rhombohedral Ta5Si (space group No. 166) / DFT-PBEsol / density of states N(E) averaged over approximately EF ± 0.2 eV: 0.807 states/eV per atom
tetragonal Rh2NiSb (space group No. 139) / DFT (LDA) / density of states N(E) averaged over approximately EF ± 0.2 eV: 1.263 states/eV per atom / mean Fermi velocity ⟨vF⟩: 2.447 10⁵ m/s / max. atomic spin moment ms: 0.000 Bohr magnetons
cubic Mg2NiAu (space group No. 225) / DFT-PBEsol / density of states N(E) averaged over approximately EF ± 0.2 eV: 0.422 states/eV per atom / mean Fermi velocity ⟨vF⟩: 8.143 10⁵ m/s / VRH shear modulus G: 27.84 GPa / VRH Young's modulus: 76.18 GPa / elastic constant C11: 103.6 GPa / elastic constant C12: 92.53 GPa
cubic Ag3Ga (space group No. 221) / DFT (LDA) / density of states N(E) averaged over approximately EF ± 0.2 eV: 0.299 states/eV per atom / mean Fermi velocity ⟨vF⟩: 11.66 10⁵ m/s
monoclinic Ti3CN2 (space group No. 8) / TPSS / density of states N(E) averaged over approximately EF ± 0.2 eV: 0.827 states/eV per atom
trigonal LaPt2PdSi2 (space group No. 164) / OFR2 / density of states N(E) averaged over approximately EF ± 0.2 eV: 0.438 states/eV per atom
monoclinic PtTlF6 (space group No. 12) / vdW-DF3-opt1 / density of states N(E) averaged over approximately EF ± 0.2 eV: 0.232 states/eV per atom
orthorhombic BaBiS3 (space group No. 74) / DFT-PBEsol / density of states N(E) averaged over approximately EF ± 0.2 eV: 0.580 states/eV per atom
monoclinic Ba2YZrO6 (space group No. 12), biaxially strained by -1.2% in the (001) plane / DFT-r2SCAN / density of states N(E) averaged over approximately EF ± 0.2 eV: 1.024 states/eV per atom / E_strained − E_unstrained: 2.747 meV per atom / ⟨σ∥⟩ (tension positive): -2.312 GPa
tetragonal Cr4Mg (space group No. 87) / DFT-HSE06 / density of states N(E) averaged over approximately EF ± 0.2 eV: 0.505 states/eV per atom
L12 TiPd3, biaxially strained by +1% in the (001) plane / revTPSS / density of states N(E) averaged over approximately EF ± 0.2 eV: 0.540 states/eV per atom / mean Fermi velocity ⟨vF⟩: 2.135 10⁵ m/s / E_strained − E_unstrained: 2.119 meV per atom / ⟨σ∥⟩ (tension positive): 2.708 GPa
hexagonal Mo2P3 (space group No. 187), biaxially strained by +0.75% in the (0001) plane / WC / density of states N(E) averaged over approximately EF ± 0.2 eV: 0.217 states/eV per atom